Simulation summary

Formula & Space group & Theory & Remark & B0 [GPa] \\
\hline
BrClISc & C2, #5 & rVV10 & - & 14 \\
Ti3Y & Cmcm, #63 & PET-OMat-S (machine-learned potential) & - & 73 \\
Cr3Si-type NiV3 & - & PET-OMAD-S (machine-learned potential) & - & 201 \\
Pt3Au2 & R-3m & MACE-MPA-0 (machine-learned potential) & - & 205 \\
Ir2LaP2Sr & P-3m1, #164 & HSE06 & - & 115 \\
LaAuAgGe2 & I-4m2 & MACE-MPA-0 (machine-learned potential) & - & 83 \\
YFe2Zn & R3m & PBEsol & - & 104 \\
Hg3Se2Te & Imm2, #44 & PBEsol & - & 48 \\
Fe4AlGaB4 & C2/m & SevenNet-l3i5 (machine-learned potential) & - & 220 \\
FeInMn2 & P4/mmm, #123 & r²SCAN & doubtful: it relaxed to a cell whose proportions differ from the given one's by over 8% & 79 \\
La3P2Te & Immm & PBEsol & - & 73 \\
Cr8MgGa & P-1 & HSE06 & - & 218 \\
Co4SnY & Cmmm, #65 & PBEsol & - & 131 \\
Ni3PtSi8 & Pm-3m & PET-OMAD-S (machine-learned potential) & - & 150 \\
CHf3N3Zr & Pm-3m, #221 & HSE06 & - & 275 \\
Hg4STe4Zn & Imm2, #44 & PBEsol & - & 46 \\
CuO6Sc3 & P-1, #2 & SevenNet-l3i5+D3(BJ) (machine-learned potential) & - & 169 \\
CLu2S & P6_3/mmc, #194 & PET-MAD-S 1.6 (machine-learned potential) & - & 113 \\
ScGaAlN3 & I4mm & PET-OMat-S (machine-learned potential) & - & 210 \\
Mg3GeO & Pm-3m & HSE06 & - & 86 \\
AgCu5Si & P4/mmm, #123 & HSE06 & - & 112 \\
BiGeK & R3m, #160 & SG4 & - & 25 \\
Cu6NbTi2 & P6/mmm, #191 & PET-MAD-S 1.6 (machine-learned potential) & - & 132 \\
HfAuAl & F-43m & PET-OMAD-S (machine-learned potential) & - & 136 \\
AlHfPd2Sr & I-4m2, #119 & MACE-MPA-0 (machine-learned potential) & - & 68 \\
SeTe2Zr3 & R32, #155 & HISS & - & 116 \\
CsB3S5 & P1 & MACE-MPA-0 (machine-learned potential) & - & 23 \\
IInO6Sr & P312, #149 & B3LYP & - & 85 \\
AlGa3In2P6 & P1, #1 & PET-OMAD-S (machine-learned potential) & - & 74 \\
CaBiAsO6 & P312 & BEEF-vdW & - & 91 \\
CrGaNb2O8 & C2/m, #12 & SevenNet-0 (machine-learned potential) & - & 81 \\
Br4Te4TiZr & C2, #5 & rVV10 & - & 23 \\